Computed values

Compound	Theory	Remark	Binding energy (at its deepest site, against the free atom, positive if bound) [eV]	Energy relative to the free atom (at the transition state for passing through) [eV]	Energy relative to bulk Pb (at its deepest site) [eV]	Energy relative to bulk Pb (at the transition state for passing through) [eV]	Energy relative to an adatom on the pristine sheet (at its deepest site) [eV]	Energy relative to an adatom on the pristine sheet (at the transition state for passing through) [eV]
one Pb atom on free-standing monolayer 1H-WS2 with two S vacancies, one in each face and as close as they can be	r2SCAN+rVV10	this method missed its lab check	2.69	2.72	0.41	5.82	-1.74	3.67